According to ωB97M-V/C-PCM//B3LYP-D4, the aqueous cleavage of the In-O bond of In(OH)2(H2O)-OZn(OH)(H2O)2 (a cluster model of an oxide of In, Ga, Zn or Sn, such as IGZO or ITO) by HF (3 further explicit waters, etchant at 1 mol/L, a path on which the metal first binds the new group) (remark: this method missed its lab check; the metal has fewer neighbors than in many solids, so may react far more easily than its film; the metal may hold too few waters; ωB97M-V's barriers on metals are below measured ones; forms with a further bridge, which can be much lower, were left out) has an activation free energy at 25 °C (largest rise from the reactants or any earlier minimum) of 47.1 kJ mol⁻¹ and a log10 of the Eyring rate constant per bond (s⁻¹) at 25 °C and 1 M etchant of 4.5.
At the PBE0-D3(BJ)/SMD//B3LYP-D4 level, the aqueous cleavage of the Si-O bond of Si(OSi(OH)3)2F-OSi(OH)3 (a cluster model of SiO2) by water (pure water, 3 explicit water molecules added, associative alternative to the lowest pathway identified) (remark: this method missed its lab check) shows an activation free energy at 25 °C (largest rise from the reactants or any earlier minimum) of 77.8 kJ mol⁻¹.
At the PBE0-D3(BJ)/SMD//B3LYP-D4 level, the aqueous cleavage of the Si-H bond of SiH-H on an edge of a ten-atom cage cut from silicon and capped with H, as on a (100) face (a cluster model of silicon) by water (3 additional explicit water molecules, pure water, direct pathway without an adduct) (remark: this method missed its lab check) shows an activation free energy at 25 °C (largest rise from the reactants or any earlier minimum) of 119.8 kJ mol⁻¹ and a log10(k_Eyring/s⁻¹) per bond at 25 °C in pure water of -8.2.
At the PBE0-D3(BJ)/SMD//B3LYP-D4 level, the scission of the Si-N bond of SiF3-NHSi(OH)3 (a Si3N4 model cluster) by HF2⁻ in aqueous solution (3 additional explicit water molecules, 1 M etchant, associative mechanism) (remark: this method missed its lab check; ωB97M-V's Si-N barriers are far below those from measured etch rates) shows an activation free energy at 25 °C (largest rise from the reactants or any earlier minimum) of 22.4 kJ mol⁻¹ and a log10 of the Eyring rate constant per bond (s⁻¹) at 25 °C and 1 M etchant of 8.9.
At the PBE0-D3(BJ)/SMD//B3LYP-D4 level, the aqueous cleavage of the Ti-N bond of Ti(NH2)3-NHTi(NH2)3 (a cluster model of a nitrogen-rich nitride of Ti) by acid hydrolysis with H3O⁺ (explicit solvation by 3 extra waters, 1 molar etchant, hydrolytic mechanism) (remark: this method missed its lab check; the metal has fewer neighbors than in many solids, so may react far more easily than its film; the metal may hold too few waters; ωB97M-V's barriers on metals are below measured ones; forms with a further bridge, which can be much lower, were left out) shows an activation free energy at 25 °C (largest rise from the reactants or any earlier minimum) of 43.6 kJ mol⁻¹ and a log10 of the Eyring rate constant per bond (s⁻¹) at 25 °C and 1 M etchant of 5.2.
At the r²SCAN-D4/SMD//B3LYP-D4 level, H3PO4-induced Si–O scission in the Si(SiH3)3-OH cluster model of silicon under aqueous conditions (1 M etchant, +3 explicit H2O, direct reaction, no adduct formed) (remark: this method missed its lab check) shows an activation free energy at 25 °C (largest rise from the reactants or any earlier minimum) of 60.3 kJ mol⁻¹ and a log10 of the Eyring rate constant per bond (s⁻¹) at 25 °C and 1 M etchant of 2.2.
According to ωB97M-V/SMD//B3LYP-D4, the aqueous cleavage of the Si-N bond of Si(NHSiH3)3-NH2 (a cluster model of silicon nitride) by H2PO4⁻ (3 further explicit waters, etchant at 1 mol/L, associative path) (remark: this method missed its lab check; ωB97M-V's Si-N barriers are far below those from measured etch rates) has an activation free energy at 25 °C (largest rise from the reactants or any earlier minimum) of 36.9 kJ mol⁻¹, a log10 of the Eyring rate constant per bond (s⁻¹) at 25 °C and 1 M etchant of 6.3 and a common logarithm of the per-bond second-order rate constant k_2 in L mol⁻¹ s⁻¹ (Eyring theory, 25 °C, infinite dilution) of 6.3.
According to ωB97M-V/C-PCM//B3LYP-D4, Si-N bond breaking in silicon nitride (modeled by the cluster Si(OH)3-N(SiH3)2) by an aqueous HF/HOAc etchant (extra explicit H2O: 3, etchant: 1 mol/L, preassociated, mechanism: associative) (remark: this method missed its lab check; ωB97M-V's Si-N barriers are far below those from measured etch rates) has an activation free energy at 25 °C (largest rise from the reactants or any earlier minimum) of 71.8 kJ mol⁻¹ and a base-10 logarithm of the per-bond Eyring rate in s⁻¹ at 25 °C and a pre-associated etchant concentration of 1 mol L⁻¹ of 0.2.
According to ωB97M-V/C-PCM//B3LYP-D4, Si-N hydrolysis in Si(NH2)3-NHSiH3 (SiN cluster model, aqueous, ethylenediamine-assisted) (3 additional explicit water molecules, 1 M etchant, associative mechanism) (remark: this method missed its lab check; probably overstates the barrier, as another protonated group would leave first; ωB97M-V's Si-N barriers are far below those from measured etch rates) has an activation free energy at 25 °C (largest rise from the reactants or any earlier minimum) of 79.6 kJ mol⁻¹ and a log10 of the Eyring rate constant per bond (s⁻¹) at 25 °C and 1 M etchant of -1.2.
At the ωB97M-V/SMD//B3LYP-D4 level, the aqueous-phase reaction of HF with Si(SiH3)F2-SiH3 (Si cluster model) that breaks the Si-Si bond (6 additional explicit water molecules, 1 M etchant, associative pathway, not the lowest path found) (remark: this method missed its lab check) shows an activation free energy at 25 °C (largest rise from the reactants or any earlier minimum) of 77.1 kJ mol⁻¹.
At the r²SCAN-D4/SMD//B3LYP-D4 level, the aqueous cleavage of the Si-O bond of Si(OH)3-OH by H2PO4⁻ (3 further explicit waters, etchant at 1 mol/L, an alternative to the lowest path found, associative path) (remark: this method missed its lab check) shows an activation free energy at 25 °C (largest rise from the reactants or any earlier minimum) of 49.4 kJ mol⁻¹.
According to PBE0-D3(BJ)/SMD//B3LYP-D4, the aqueous oxidation of the Ge-Si bond of Ge(SiH3)F2-SiH3 (a cluster model of SiGe) by H2O2 (3 further explicit waters, etchant at 1 mol/L, multistep oxidation) (remark: this method missed its lab check; ωB97M-V's barriers for Ge and SiGe are far above those from measured etch rates) has an activation free energy at 25 °C (largest rise from the reactants or any earlier minimum) of 72.1 kJ mol⁻¹ and a log10 of the Eyring rate constant per bond (s⁻¹) at 25 °C and 1 M etchant of 0.2.